DFT results

- trigonal W₂NaRb₃O₈ in P3̄m1, No. 164: r²SCAN shifted to the HSE06 gap lowest photon energy with direct absorption coefficient α_dir ≥ 1 μm⁻¹ 6.70 eV, calculated absorption threshold measured from the band-gap energy 0.21 eV, lowest photon energy with direct absorption coefficient α_dir ≥ 10 μm⁻¹ 6.78 eV, direct absorption coefficient at 589 nm 0.00 per μm, maximum theoretical PV efficiency for a 0.5-micrometer-thick absorber (direct absorption only) 0.0 %
- K2NiS2 in Immm: r²SCAN shifted to the HSE06 gap lowest photon energy with direct absorption coefficient α_dir ≥ 1 μm⁻¹ 3.49 eV, calculated absorption threshold measured from the band-gap energy 0.90 eV, lowest photon energy with direct absorption coefficient α_dir ≥ 10 μm⁻¹ 3.90 eV, direct absorption coefficient at 589 nm 0.00 per μm, maximum theoretical PV efficiency for a 0.5-micrometer-thick absorber (direct absorption only) 1.4 %
- orthorhombic CdAgNaCl₄ in Imma, No. 74: r²SCAN+rVV10 shifted to the HSE06 gap lowest photon energy with direct absorption coefficient α_dir ≥ 1 μm⁻¹ 4.07 eV, calculated absorption threshold measured from the band-gap energy 0.11 eV, lowest photon energy with direct absorption coefficient α_dir ≥ 10 μm⁻¹ 5.43 eV, direct absorption coefficient at 589 nm 0.00 per μm, maximum theoretical PV efficiency for a 0.5-micrometer-thick absorber (direct absorption only) 0.0 %
- SrCaPCl in P3m1: r²SCAN+rVV10 shifted to the HSE06 gap lowest photon energy with direct absorption coefficient α_dir ≥ 1 μm⁻¹ 2.79 eV, calculated absorption threshold measured from the band-gap energy 0.06 eV, lowest photon energy with direct absorption coefficient α_dir ≥ 10 μm⁻¹ 2.98 eV, direct absorption coefficient at 589 nm 0.00 per μm, maximum theoretical PV efficiency for a 0.5-micrometer-thick absorber (direct absorption only) 7.0 %
- SnO2 in Pbcn: r²SCAN shifted to the HSE06 gap lowest photon energy with direct absorption coefficient α_dir ≥ 1 μm⁻¹ 3.44 eV, calculated absorption threshold measured from the band-gap energy 0.43 eV, lowest photon energy with direct absorption coefficient α_dir ≥ 10 μm⁻¹ 4.83 eV, direct absorption coefficient at 589 nm 0.00 per μm, maximum theoretical PV efficiency for a 0.5-micrometer-thick absorber (direct absorption only) 1.5 %
- monoclinic NpRb₃F₇ in Cm, No. 8: r²SCAN shifted to the HSE06 gap lowest photon energy with direct absorption coefficient α_dir ≥ 1 μm⁻¹ 7.12 eV, calculated absorption threshold measured from the band-gap energy 2.86 eV, lowest photon energy with direct absorption coefficient α_dir ≥ 10 μm⁻¹ 7.43 eV, direct absorption coefficient at 589 nm 0.00 per μm, maximum theoretical PV efficiency for a 0.5-micrometer-thick absorber (direct absorption only) 0.0 %
- triclinic CaAsF₇ in P1̄, No. 2: r²SCAN shifted to the HSE06 gap lowest photon energy with direct absorption coefficient α_dir ≥ 1 μm⁻¹ 7.64 eV, calculated absorption threshold measured from the band-gap energy 0.25 eV, lowest photon energy with direct absorption coefficient α_dir ≥ 10 μm⁻¹ 8.85 eV, direct absorption coefficient at 589 nm 0.00 per μm, maximum theoretical PV efficiency for a 0.5-micrometer-thick absorber (direct absorption only) 0.0 %
- monoclinic C₁₃H₁₄ClN₃O₂ in P2₁, No. 4: r²SCAN+rVV10 shifted to the HSE06 gap lowest photon energy with direct absorption coefficient α_dir ≥ 1 μm⁻¹ 4.48 eV, calculated absorption threshold measured from the band-gap energy 0.06 eV, lowest photon energy with direct absorption coefficient α_dir ≥ 10 μm⁻¹ 4.69 eV, direct absorption coefficient at 589 nm 0.00 per μm, maximum theoretical PV efficiency for a 0.5-micrometer-thick absorber (direct absorption only) 0.0 %
- tetragonal USmBa₂O₆ in I4/m, No. 87: r²SCAN+U shifted to the HSE06 gap (remark: 4f levels left out) lowest photon energy with direct absorption coefficient α_dir ≥ 1 μm⁻¹ 5.51 eV, calculated absorption threshold measured from the band-gap energy 1.56 eV, lowest photon energy with direct absorption coefficient α_dir ≥ 10 μm⁻¹ 5.75 eV, direct absorption coefficient at 589 nm 0.00 per μm, maximum theoretical PV efficiency for a 0.5-micrometer-thick absorber (direct absorption only) 0.0 %
- MgPo(BO3)2 in R-3: r²SCAN shifted to the HSE06 gap lowest photon energy with direct absorption coefficient α_dir ≥ 1 μm⁻¹ 5.33 eV, calculated absorption threshold measured from the band-gap energy 0.21 eV, lowest photon energy with direct absorption coefficient α_dir ≥ 10 μm⁻¹ 5.33 eV, direct absorption coefficient at 589 nm 0.00 per μm, maximum theoretical PV efficiency for a 0.5-micrometer-thick absorber (direct absorption only) 0.0 %
- rhombohedral Rb₂PbSe₂O₈ in R3̄m, No. 166: r²SCAN shifted to the HSE06 gap lowest photon energy with direct absorption coefficient α_dir ≥ 1 μm⁻¹ 5.68 eV, calculated absorption threshold measured from the band-gap energy 0.41 eV, lowest photon energy with direct absorption coefficient α_dir ≥ 10 μm⁻¹ 5.83 eV, direct absorption coefficient at 589 nm 0.00 per μm, maximum theoretical PV efficiency for a 0.5-micrometer-thick absorber (direct absorption only) 0.0 %
- rhombohedral NpSc₃Cs₃S₈ in R3̄m, No. 166: r²SCAN+rVV10 shifted to the HSE06 gap lowest photon energy with direct absorption coefficient α_dir ≥ 1 μm⁻¹ 3.31 eV, calculated absorption threshold measured from the band-gap energy 0.50 eV, lowest photon energy with direct absorption coefficient α_dir ≥ 10 μm⁻¹ 4.04 eV, direct absorption coefficient at 589 nm 0.00 per μm, maximum theoretical PV efficiency for a 0.5-micrometer-thick absorber (direct absorption only) 2.2 %
- triclinic C₈H₁₄O₄ in P1, No. 1: r²SCAN+rVV10 shifted to the HSE06 gap lowest photon energy with direct absorption coefficient α_dir ≥ 1 μm⁻¹ 7.03 eV, calculated absorption threshold measured from the band-gap energy 0.15 eV, lowest photon energy with direct absorption coefficient α_dir ≥ 10 μm⁻¹ 7.98 eV, direct absorption coefficient at 589 nm 0.00 per μm, maximum theoretical PV efficiency for a 0.5-micrometer-thick absorber (direct absorption only) 0.0 %
- orthorhombic TlTiO₅P in Pnna, No. 52: r²SCAN shifted to the HSE06 gap lowest photon energy with direct absorption coefficient α_dir ≥ 1 μm⁻¹ 3.84 eV, calculated absorption threshold measured from the band-gap energy 0.27 eV, lowest photon energy with direct absorption coefficient α_dir ≥ 10 μm⁻¹ 4.10 eV, direct absorption coefficient at 589 nm 0.00 per μm, maximum theoretical PV efficiency for a 0.5-micrometer-thick absorber (direct absorption only) 0.3 %
- rhombohedral TiNiBi₂O₆ in R3, No. 146: r²SCAN+U shifted to the HSE06 gap lowest photon energy with direct absorption coefficient α_dir ≥ 1 μm⁻¹ 3.92 eV, calculated absorption threshold measured from the band-gap energy 0.16 eV, lowest photon energy with direct absorption coefficient α_dir ≥ 10 μm⁻¹ 4.06 eV, direct absorption coefficient at 589 nm 0.00 per μm, maximum theoretical PV efficiency for a 0.5-micrometer-thick absorber (direct absorption only) 0.1 %
- orthorhombic AlMgRbF₆ in Imma, No. 74: r²SCAN shifted to the HSE06 gap lowest photon energy with direct absorption coefficient α_dir ≥ 1 μm⁻¹ 9.27 eV, calculated absorption threshold measured from the band-gap energy 0.36 eV, lowest photon energy with direct absorption coefficient α_dir ≥ 10 μm⁻¹ 10.28 eV, direct absorption coefficient at 589 nm 0.00 per μm, maximum theoretical PV efficiency for a 0.5-micrometer-thick absorber (direct absorption only) 0.0 %
- Sr3CaPtO6 in R-3c: r²SCAN shifted to the HSE06 gap lowest photon energy with direct absorption coefficient α_dir ≥ 1 μm⁻¹ 4.37 eV, calculated absorption threshold measured from the band-gap energy 0.23 eV, lowest photon energy with direct absorption coefficient α_dir ≥ 10 μm⁻¹ 4.62 eV, direct absorption coefficient at 589 nm 0.00 per μm, maximum theoretical PV efficiency for a 0.5-micrometer-thick absorber (direct absorption only) 0.0 %
- orthorhombic LaRbF₄ in Pnma, No. 62: r²SCAN shifted to the HSE06 gap lowest photon energy with direct absorption coefficient α_dir ≥ 1 μm⁻¹ 9.22 eV, calculated absorption threshold measured from the band-gap energy 0.10 eV, lowest photon energy with direct absorption coefficient α_dir ≥ 10 μm⁻¹ 9.43 eV, direct absorption coefficient at 589 nm 0.00 per μm, maximum theoretical PV efficiency for a 0.5-micrometer-thick absorber (direct absorption only) 0.0 %
- K2AgZnCl5 in Cmc21: r²SCAN+rVV10 shifted to the HSE06 gap lowest photon energy with direct absorption coefficient α_dir ≥ 1 μm⁻¹ 4.49 eV, calculated absorption threshold measured from the band-gap energy 0.50 eV, lowest photon energy with direct absorption coefficient α_dir ≥ 10 μm⁻¹ 6.20 eV, direct absorption coefficient at 589 nm 0.00 per μm, maximum theoretical PV efficiency for a 0.5-micrometer-thick absorber (direct absorption only) 0.0 %
- monoclinic VCaSi₂O₆ in C2/c, No. 15: r²SCAN+U shifted to the HSE06 gap lowest photon energy with direct absorption coefficient α_dir ≥ 1 μm⁻¹ 4.64 eV, calculated absorption threshold measured from the band-gap energy 1.29 eV, lowest photon energy with direct absorption coefficient α_dir ≥ 10 μm⁻¹ 5.06 eV, direct absorption coefficient at 589 nm 0.00 per μm, maximum theoretical PV efficiency for a 0.5-micrometer-thick absorber (direct absorption only) 0.1 %
- monoclinic RbTh₂P₃O₁₂ in C2/c, No. 15: r²SCAN shifted to the HSE06 gap lowest photon energy with direct absorption coefficient α_dir ≥ 1 μm⁻¹ 7.12 eV, calculated absorption threshold measured from the band-gap energy 0.15 eV, lowest photon energy with direct absorption coefficient α_dir ≥ 10 μm⁻¹ 7.41 eV, direct absorption coefficient at 589 nm 0.00 per μm, maximum theoretical PV efficiency for a 0.5-micrometer-thick absorber (direct absorption only) 0.0 %
- Li2NiO2 in Immm: r²SCAN+U shifted to the HSE06 gap lowest photon energy with direct absorption coefficient α_dir ≥ 1 μm⁻¹ 4.17 eV, calculated absorption threshold measured from the band-gap energy 0.39 eV, lowest photon energy with direct absorption coefficient α_dir ≥ 10 μm⁻¹ 4.48 eV, direct absorption coefficient at 589 nm 0.00 per μm, maximum theoretical PV efficiency for a 0.5-micrometer-thick absorber (direct absorption only) 0.0 %
- orthorhombic C₁₂H₈CdN₁₀S₂ in Aea2, No. 41: r²SCAN+rVV10 shifted to the HSE06 gap lowest photon energy with direct absorption coefficient α_dir ≥ 1 μm⁻¹ 3.58 eV, calculated absorption threshold measured from the band-gap energy 0.33 eV, lowest photon energy with direct absorption coefficient α_dir ≥ 10 μm⁻¹ 4.78 eV, direct absorption coefficient at 589 nm 0.00 per μm, maximum theoretical PV efficiency for a 0.5-micrometer-thick absorber (direct absorption only) 1.1 %
- SmAgS2 in P43212: r²SCAN shifted to the HSE06 gap (remark: 4f levels left out) lowest photon energy with direct absorption coefficient α_dir ≥ 1 μm⁻¹ 3.03 eV, calculated absorption threshold measured from the band-gap energy 0.28 eV, lowest photon energy with direct absorption coefficient α_dir ≥ 10 μm⁻¹ 3.38 eV, direct absorption coefficient at 589 nm 0.00 per μm, maximum theoretical PV efficiency for a 0.5-micrometer-thick absorber (direct absorption only) 4.2 %
- CsCeSiSe4 in P212121: r²SCAN+rVV10 shifted to the HSE06 gap lowest photon energy with direct absorption coefficient α_dir ≥ 1 μm⁻¹ 3.17 eV, calculated absorption threshold measured from the band-gap energy 0.10 eV, lowest photon energy with direct absorption coefficient α_dir ≥ 10 μm⁻¹ 5.11 eV, direct absorption coefficient at 589 nm 0.00 per μm, maximum theoretical PV efficiency for a 0.5-micrometer-thick absorber (direct absorption only) 1.2 %
- C7H4BClF3KO in P21/c: r²SCAN+rVV10 shifted to the HSE06 gap lowest photon energy with direct absorption coefficient α_dir ≥ 1 μm⁻¹ 4.26 eV, calculated absorption threshold measured from the band-gap energy 0.05 eV, lowest photon energy with direct absorption coefficient α_dir ≥ 10 μm⁻¹ 4.73 eV, direct absorption coefficient at 589 nm 0.00 per μm, maximum theoretical PV efficiency for a 0.5-micrometer-thick absorber (direct absorption only) 0.0 %
- orthorhombic AuYS₂ in Pnma, No. 62: r²SCAN shifted to the HSE06 gap lowest photon energy with direct absorption coefficient α_dir ≥ 1 μm⁻¹ 3.36 eV, calculated absorption threshold measured from the band-gap energy 0.32 eV, lowest photon energy with direct absorption coefficient α_dir ≥ 10 μm⁻¹ 3.71 eV, direct absorption coefficient at 589 nm 0.00 per μm, maximum theoretical PV efficiency for a 0.5-micrometer-thick absorber (direct absorption only) 1.9 %
- triclinic NiP₂F₁₂ in P1̄, No. 2: r²SCAN+U+rVV10 shifted to the HSE06 gap lowest photon energy with direct absorption coefficient α_dir ≥ 1 μm⁻¹ 6.58 eV, calculated absorption threshold measured from the band-gap energy 0.22 eV, lowest photon energy with direct absorption coefficient α_dir ≥ 10 μm⁻¹ 8.16 eV, direct absorption coefficient at 589 nm 0.00 per μm, maximum theoretical PV efficiency for a 0.5-micrometer-thick absorber (direct absorption only) 0.0 %
- monoclinic C₂H₆CsNO₄S₂ in P2₁/c, No. 14: r²SCAN+rVV10 shifted to the HSE06 gap lowest photon energy with direct absorption coefficient α_dir ≥ 1 μm⁻¹ 7.89 eV, calculated absorption threshold measured from the band-gap energy 0.49 eV, lowest photon energy with direct absorption coefficient α_dir ≥ 10 μm⁻¹ 8.22 eV, direct absorption coefficient at 589 nm 0.00 per μm, maximum theoretical PV efficiency for a 0.5-micrometer-thick absorber (direct absorption only) 0.0 %
- CsRbZrO3 in C2/c: r²SCAN shifted to the HSE06 gap lowest photon energy with direct absorption coefficient α_dir ≥ 1 μm⁻¹ 5.54 eV, calculated absorption threshold measured from the band-gap energy 0.60 eV, lowest photon energy with direct absorption coefficient α_dir ≥ 10 μm⁻¹ 6.22 eV, direct absorption coefficient at 589 nm 0.00 per μm, maximum theoretical PV efficiency for a 0.5-micrometer-thick absorber (direct absorption only) 0.0 %
- tetragonal BeLi₂I₄ in I4̄2m, No. 121: r²SCAN+rVV10 shifted to the HSE06 gap lowest photon energy with direct absorption coefficient α_dir ≥ 1 μm⁻¹ 5.67 eV, calculated absorption threshold measured from the band-gap energy 0.37 eV, lowest photon energy with direct absorption coefficient α_dir ≥ 10 μm⁻¹ 6.07 eV, direct absorption coefficient at 589 nm 0.00 per μm, maximum theoretical PV efficiency for a 0.5-micrometer-thick absorber (direct absorption only) 0.0 %
- tetragonal TmBa₂O₃Cl in P4/nmm, No. 129: r²SCAN shifted to the HSE06 gap (remark: 4f levels left out) lowest photon energy with direct absorption coefficient α_dir ≥ 1 μm⁻¹ 5.62 eV, calculated absorption threshold measured from the band-gap energy 0.67 eV, lowest photon energy with direct absorption coefficient α_dir ≥ 10 μm⁻¹ 6.34 eV, direct absorption coefficient at 589 nm 0.00 per μm, maximum theoretical PV efficiency for a 0.5-micrometer-thick absorber (direct absorption only) 0.0 %